Computed values

formula; system; functional; remark; C_Q(¹⁷O) [MHz]; electric field gradient asymmetry parameter
low-density a-InGaZnO4 (ρ = 5.24 g/cm³); "O atom (bonded to 1 In and 2 Ga; 3.15 Å from the defect) at an O vacancy holding one H (charge -1; as H on metal; the missing O was bonded to 2 Ga and 2 Zn; nearest metals Ga at 1.8 Å, Zn at 2.5 Å, Ga at 2.9 Å, In at 3.3 Å and Zn at 3.5 Å)"; r2SCAN; "such values missed their lab check; a learned potential made the glass; it may ionize in a larger cell; metals trap two of the electrons, and in HSE06 such forms are almost never as stable as charge +1; includes a lasting rearrangement of the glass"; 5.20; 0.38